[ωB97M-V//ωB97X-D3(BJ)] gaseous Rh(thd), name: (2,2,6,6-tetramethyl-3,5-heptanedionato)rhodium (remark: a ground state's spin is unsure; spin-contaminated): Rh 5s character of the excess-electron orbital in the relaxed anion = 52 %, Rh 4d character of the excess-electron orbital in the relaxed anion = 43 %, root-mean-square (RMS) radius of the orbital occupied by the extra electron in the geometry-optimized anion = 2.1 Å